Calculated properties

DD-PBE0 on HSE06 geometries run on diamond cubic Si (No. 227), Au–B complex (Au_Si–B_Si), charge 0, spin 1, about C1 symmetry, nucleus: Si with 4 Si at 2.35 to 2.39 Å, 3.6 Å from the atom with the most spin (remark: the ground state is unsure) finished: spin density integrated over the atom's Voronoi cell = 0.045 electrons